Calculated properties

At the r2SCAN meta-GGA level, Ti2CO (I41/amd) shows a reflectivity (450 nm) of 28 %, a reflectivity (550 nm) of 48 %, a reflectivity (633 nm) of 62 % and a reflectivity (650 nm) of 63 %.
At the r2SCAN meta-GGA level, intermetallic Cr3Mn (P4/mmm, #123) shows a reflectivity (450 nm) of 45 %, a reflectivity (550 nm) of 42 %, a reflectivity (633 nm) of 44 % and a reflectivity (650 nm) of 45 %.
At the r2SCAN meta-GGA level, intermetallic Y2Zn3Al (Imm2, #44) shows a reflectivity (450 nm) of 32 %, a reflectivity (550 nm) of 46 %, a reflectivity (633 nm) of 62 % and a reflectivity (650 nm) of 64 %.
At the r2SCAN meta-GGA level, MoFeCo6 (P4/mmm) shows a reflectivity (450 nm) of 64 %, a reflectivity (550 nm) of 67 %, a reflectivity (633 nm) of 68 % and a reflectivity (650 nm) of 69 %.
According to r2SCAN+rVV10, copper zirconium telluride (CuZr4Te8) (F-43m, #216) has a reflectivity (450 nm) of 25 %, a reflectivity (550 nm) of 32 %, a reflectivity (633 nm) of 39 % and a reflectivity (650 nm) of 42 %.
At the r2SCAN meta-GGA level, Nb2IrPd (P4/mmm) shows a reflectivity (450 nm) of 57 %, a reflectivity (550 nm) of 60 %, a reflectivity (633 nm) of 63 % and a reflectivity (650 nm) of 64 %.
At the r2SCAN meta-GGA level, barium palladium phosphide (BaPd8P2) (C2/m, #12) shows a reflectivity (450 nm) of 51 %, a reflectivity (550 nm) of 54 %, a reflectivity (633 nm) of 55 % and a reflectivity (650 nm) of 55 %.
According to r2SCAN meta-GGA, lanthanum zinc nitride (La2Zn2N3) (C2/m, #12) has a reflectivity (450 nm) of 29 %, a reflectivity (550 nm) of 27 %, a reflectivity (633 nm) of 24 % and a reflectivity (650 nm) of 25 %.
At the r2SCAN+rVV10 level, Br3La3Si (I4132, #214) shows a reflectivity (450 nm) of 22 %, a reflectivity (550 nm) of 20 %, a reflectivity (633 nm) of 17 % and a reflectivity (650 nm) of 17 %.
At the r2SCAN meta-GGA level, intermetallic HoRhSn (P-62m, #189) shows a reflectivity (450 nm) of 47 %, a reflectivity (550 nm) of 48 %, a reflectivity (633 nm) of 45 % and a reflectivity (650 nm) of 45 %.
According to r2SCAN+rVV10, rock-salt LaP (Fm-3m, #225) has a reflectivity (450 nm) of 30 %, a reflectivity (550 nm) of 31 %, a reflectivity (633 nm) of 33 % and a reflectivity (650 nm) of 33 %.
According to r2SCAN meta-GGA, intermetallic InAl5 (C2/m, #12) has a reflectivity (450 nm) of 92 %, a reflectivity (550 nm) of 91 %, a reflectivity (633 nm) of 91 % and a reflectivity (650 nm) of 91 %.
According to r2SCAN meta-GGA, vanadium cobalt platinum hydride (V2CoPtH) (P4/mmm, #123) has a reflectivity (450 nm) of 63 %, a reflectivity (550 nm) of 63 %, a reflectivity (633 nm) of 61 % and a reflectivity (650 nm) of 61 %.
At the r2SCAN meta-GGA level, intermetallic TiNb4Mn5 (P4/mmm, #123) shows a reflectivity (450 nm) of 63 %, a reflectivity (550 nm) of 64 %, a reflectivity (633 nm) of 62 % and a reflectivity (650 nm) of 62 %.
At the r2SCAN meta-GGA level, intermetallic Rh5ZnGa6 (Immm, #71) shows a reflectivity (450 nm) of 49 %, a reflectivity (550 nm) of 46 %, a reflectivity (633 nm) of 47 % and a reflectivity (650 nm) of 48 %.
According to r2SCAN+rVV10, intermetallic CaInBi2 (P4/mmm, #123) has a reflectivity (450 nm) of 67 %, a reflectivity (550 nm) of 72 %, a reflectivity (633 nm) of 76 % and a reflectivity (650 nm) of 77 %.